Simulation summary

[HSE] ZnGa4Sb4Te (space group R3m, No. 160): calculated bandgap = 0.82 eV